Simulation summary

When an unsupported 3-cation-layer (010) slab cleaved from ferroelectric o-HfO₂ (Pca21) (polar axis c, bare) is calculated with r2SCAN+rVV10 (remark: not checked against measurements; it may have no barrier to the lower form; only metastable), the mean bond length of O bound to 2 cations (at the face with the lower vacuum level) is 1.97 Å, the mean Bader charge of O bound to 2 cations (at the face with the lower vacuum level) is -1.22 e, the mean bond length of O bound to 4 cations (at the face with the lower vacuum level) is 2.21 Å and the mean Bader charge of O bound to 4 cations (at the face with the lower vacuum level) is -1.37 e.
We ran r2SCAN+rVV10 on a free-standing (001) film of 6 cation layers cut from polar orthorhombic (Pca21) Hf0.5Zr0.5O2 (polar axis c, Hf and Zr in alternate planes, at +3% biaxial strain, with 1 × (OH⁻ added on the positive face and H⁺ added on the negative face) per 28 Å² cell) (remark: not checked against measurements) and found that its mean bond length of O bound to 2 cations (at the polarization's positive face) is 2.06 Å, its mean Bader charge of O bound to 2 cations (at the polarization's positive face) is -1.31 e, its mean bond length of O bound to 3 cations (at the polarization's positive face) is 2.17 Å, its mean Bader charge of O bound to 3 cations (at the polarization's positive face) is -1.27 e, its mean bond length of O bound to 4 cations (at the polarization's positive face) is 2.25 Å and its mean Bader charge of O bound to 4 cations (at the polarization's positive face) is -1.36 e.
When a free-standing (11-20) film of 6 cation layers cut from α (corundum, R-3c) Al2O3 (indexed on a 4.8 × 4.8 × 13.0 Å cell, in-plane lattice relaxed, with areas as cut, bare) is calculated with r2SCAN+rVV10 (remark: not checked against measurements), the mean bond length of O bound to 2 cations (at the surface) is 1.72 Å, the mean Bader charge of O bound to 2 cations (at the surface) is -1.62 e, the mean bond length of O bound to 3 cations (at the surface) is 1.83 Å, the mean Bader charge of O bound to 3 cations (at the surface) is -1.65 e, the mean bond length of O bound to 4 cations (at the surface) is 1.96 Å and the mean Bader charge of O bound to 4 cations (at the surface) is -1.68 e.
When an unsupported 3-cation-layer (001) slab cleaved from ferroelectric o-ZrO₂ (Pca21) (polar axis c, with 2 H2O taken up on each face and 1 × (H⁺ taken off on the positive face and H⁺ added on the negative face) per 27 Å² cell) is calculated with r2SCAN+rVV10 (remark: not checked against measurements), the mean bond length of O bound to 2 cations (at the polarization's positive face) is 2.03 Å, the mean Bader charge of O bound to 2 cations (at the polarization's positive face) is -1.30 e, the mean bond length of OH bound to 2 cations (at the polarization's positive face) is 2.18 Å and the mean Bader charge of OH bound to 2 cations (at the polarization's positive face) is -0.69 e.
When an unsupported ultrathin film of rutile-phase SnO₂ (P42/mnm) consisting of 8 cation planes parallel to (001) (bare) is calculated with r2SCAN+rVV10 (remark: not checked against measurements), the mean bond length of O bound to 2 cations (at the surface) is 2.04 Å and the mean Bader charge of O bound to 2 cations (at the surface) is -1.17 e.
When an isolated TiO₂(112) slab of 6 cation layers cleaved from bulk anatase (I41/amd) (with 1 H2O taken up on each face per 29 Å² cell) is calculated with r2SCAN+rVV10 (remark: not checked against measurements), the mean bond length of O bound to 2 cations (at the surface) is 1.87 Å, the mean Bader charge of O bound to 2 cations (at the surface) is -1.13 e, the mean bond length of O bound to 3 cations (at the surface) is 1.95 Å, the mean Bader charge of O bound to 3 cations (at the surface) is -1.15 e, the mean bond length of H2O bound to 1 cation (at the surface) is 2.15 Å and the mean Bader charge of H2O bound to 1 cation (at the surface) is 0.03 e.
We ran r2SCAN+rVV10 on a free-standing (10-10) film of 4 cation layers cut from hexagonal (P-3m1) La2O3 (indexed on a 3.9 × 3.9 × 6.1 Å cell, bare) (remark: not checked against measurements; it may have no barrier to the lower form; only metastable) and found that its mean bond length of O bound to 2 cations (at the face with the lower vacuum level) is 2.22 Å, its mean Bader charge of O bound to 2 cations (at the face with the lower vacuum level) is -1.35 e, its mean bond length of O bound to 4 cations (at the face with the lower vacuum level) is 2.47 Å and its mean Bader charge of O bound to 4 cations (at the face with the lower vacuum level) is -1.39 e.
We ran r2SCAN+rVV10 on a free-standing (110) film of 6 cation layers cut from rutile (P42/mnm) GeO2 (bare) (remark: not checked against measurements) and found that its mean bond length of O bound to 2 cations (at the surface) is 1.79 Å, its mean Bader charge of O bound to 2 cations (at the surface) is -1.21 e, its mean bond length of O bound to 3 cations (at the surface) is 1.91 Å and its mean Bader charge of O bound to 3 cations (at the surface) is -1.26 e.